* AgGa2Ge (space group P4/mmm): DFT (PBEsol) mass per unit volume 7.532 g/cm3, mean NN distance 2.879 Å, unit-cell edge length a 4.279 Å, c lattice constant 3.852 Å, ⟨d_NN⟩ (Ag site, 12-fold coordination) 2.928 Å
* PtNbS3Se (space group P3m1): rVV10 single-crystal elastic constant C33 42.53 GPa, single-crystal elastic constant C44 17.06 GPa, ν_H 0.247
* InTl3Ba4Sb4 (space group Cm): rev-vdW-DF2 (remark: doubtful: it includes the strain energy of another functional's geometry) ΔE_f -0.7 eV/atom
* MgO2 (space group Pa-3): HLE16 average high-frequency dielectric constant 2.547, isotropically averaged refractive index n(λ → ∞) 1.596, birefringence (n_e − n_o) 0.000
* AlCuHf2 (space group Amm2): vdW-DF3-opt2 ΔE_f -0.3 eV/atom
* RhIrCaO6 (space group P312), on the lattice of BaIrRhO6: MS-PBEl net spin moment 0.2 μB per atom
* SnSi4C (space group Imm2), at 12 GPa: r2SCAN meta-GGA theoretical electronic band gap 0.0 eV
* CuAl2-type NiTa2 (space group I4/mcm), on the lattice of Ta2Si: rMS-RPBEl N(E) within ~0.2 eV of E_F 1.058 states/eV per atom
* SnPtBa (space group P-6m2): HSE06 hybrid DFT lowest Γ-point phonon frequency excluding acoustic modes (imaginary reported as negative) 60.15 cm-1
* MoBr6 (space group R-3), at 4 GPa: r²SCAN+rVV10 lowest Γ-point phonon frequency excluding acoustic modes (imaginary reported as negative) 69.39 cm-1
* RhLiRb2Br6 (space group P-3m1), +1% uniaxial strain along [11-20]: DFT (PBEsol) lowest Γ-point phonon frequency excluding acoustic modes (imaginary reported as negative) 23.79 cm-1, average high-frequency dielectric constant 3.760, isotropically averaged refractive index n(λ → ∞) 1.939
* β-Y2Si2O7, -1% biaxial strain in the (001) plane: HISS theoretical electronic band gap 7.6 eV